Nb(N(CH3)2)5 adsorbed on Si-terminated NbSi2(10-12) / rev-vdW-DF2 / longest Nb–N bond in the adsorbed species: 2.08 Å / longest C–N bond in the adsorbed species: 1.46 Å